Q: What does DFT-r2SCAN give for rhombohedral Ag6ReBr12 (R-3)?
A: The mean spins with what they induce (Re) is 1.12 μB.

Task: estimate the DFT-r2SCAN result for tetragonal FeRuO4 (I41md).
Answer: mean spins with what they induce (Fe) 4.48 μB and mean spins with what they induce (Ru) 2.34 μB

Task: estimate the DFT-r2SCAN result for CuMg7O8 (P4/mmm).
Answer: mean spins with what they induce (Cu) 0.99 μB

Task: estimate the r2SCAN+rVV10 result for Tl2ReBr6 (Fm-3m).
Answer: mean spins with what they induce (Re) 3 μB

Task: estimate the r2SCAN+U result for orthorhombic EuICl (Pnma).
Answer: mean spins with what they induce (Eu) 6.97 μB

Q: What does DFT-r2SCAN give for tetragonal CsTlTcF6 (P42nm) (remark: Some of its fitted couplings may be false, so none of these values can be relied on)?
A: The mean spins with what they induce (Tc) is 3 μB.

Task: estimate the r2SCAN+rVV10 result for triclinic C14H16CoN6O4S2 (P-1).
Answer: mean spins with what they induce (Co) 3 μB

Q: What does DFT-r2SCAN give for cubic La4Os6O19 (I23)?
A: The mean spins with what they induce (Os) is 1.05 μB.

Task: estimate the DFT-r2SCAN result for tetragonal Ba2Nd2Cu2Ti2O11 (P4/mmm).
Answer: mean spins with what they induce (Cu) 0.63 μB

Q: What does DFT-r2SCAN give for TiAg4 (I4/m)?
A: The mean spins with what they induce (Ti) is 1.04 μB.

Task: estimate the DFT-r2SCAN result for tetragonal Mg6ZnFeO8 (P4/mmm).
Answer: mean spins with what they induce (Fe) 3.9 μB

Task: estimate the DFT-r2SCAN result for monoclinic RbKMnSe2S (C2/m) (remark: With all its spins parallel, the crystal lies 31 meV per spin above this order in r2SCAN+rVV10, which is far less than in the model. So its spins don't follow the model, and none of these values can be relied on).
Answer: mean spins with what they induce (Mn) 2.63 μB

Q: What does DFT-r2SCAN give for orthorhombic Sr2MnZrS5 (Cmc21)?
A: The mean spins with what they induce (Mn) is 4.91 μB.

Q: What does r2SCAN+U give for layered perovskite rubidium tetrafluoromanganate(II)?
A: The mean spins with what they induce (Mn) is 5 μB.

Q: What does r2SCAN+U give for trigonal BaSrCoF6 (P-31c)?
A: The mean spins with what they induce (Co) is 3 μB.

Task: estimate the r2SCAN+U result for monoclinic Li2MnF5 (C2/c).
Answer: mean spins with what they induce (Mn) 4 μB

Q: What does DFT-r2SCAN give for tetragonal Mo5CrSi2 (P-4m2)?
A: The mean spins with what they induce (Cr) is 0.74 μB.

Task: estimate the r2SCAN+U result for monoclinic Tb2Cu(SO4)2(OH)4 (P21/c).
Answer: mean spins with what they induce (Cu) 1 μB

Q: What does r2SCAN+U give for monoclinic NaCoRuCl6 (C2)?
A: The mean spins with what they induce (Co) is 3 μB and the mean spins with what they induce (Ru) is 1 μB.

Task: estimate the r2SCAN+U result for orthorhombic NiCoGeO4 (Imma).
Answer: mean spins with what they induce (Ni) 2 μB and mean spins with what they induce (Co) 3 μB

Q: What does DFT-r2SCAN give for rhombohedral YMg2Cr3S8 (R-3m)?
A: The mean spins with what they induce (Cr) is 3 μB.

Q: What does DFT-r2SCAN give for Ba3CuRu2O9 (C2/m)?
A: The mean spins with what they induce (Cu) is 0.94 μB and the mean spins with what they induce (Ru) is 2.75 μB.

Q: What does DFT-r2SCAN give for rhombohedral BiNi2FeO6 (R3)?
A: The mean spins with what they induce (Fe) is 4.86 μB.

Task: estimate the r2SCAN+U result for triclinic MgSc2MoO6 (P1).
Answer: mean spins with what they induce (Mo) 2 μB

Q: What does DFT-r2SCAN give for orthorhombic Ag3OsBr8 (C222)?
A: The mean spins with what they induce (Os) is 2.44 μB.

Task: estimate the DFT-r2SCAN result for tetragonal BaLaTi2O6 (P4/mmm).
Answer: mean spins with what they induce (Ti) 0.19 μB

Q: What does r2SCAN+rVV10 give for monoclinic Tl2OsBr4Cl2 (C2/m)?
A: The mean spins with what they induce (Os) is 2 μB.

Q: What does r2SCAN+U give for orthorhombic MgFe2F6 (Pnnm)?
A: The mean spins with what they induce (Fe) is 4 μB.

Task: estimate the r2SCAN+U result for orthorhombic SrEuHf2O6 (Cmmm).
Answer: mean spins with what they induce (Eu) 6.99 μB

Q: What does DFT-r2SCAN give for tetragonal ScVCu4Al2 (P4/mmm)?
A: The mean spins with what they induce (V) is 1.8 μB.

Q: What does r2SCAN+rVV10 give for monoclinic CrPSe2S2 (C2/m)?
A: The mean spins with what they induce (Cr) is 3 μB.

Task: estimate the DFT-r2SCAN result for orthorhombic Ba2MnZrSe5 (Cmc21).
Answer: mean spins with what they induce (Mn) 4.93 μB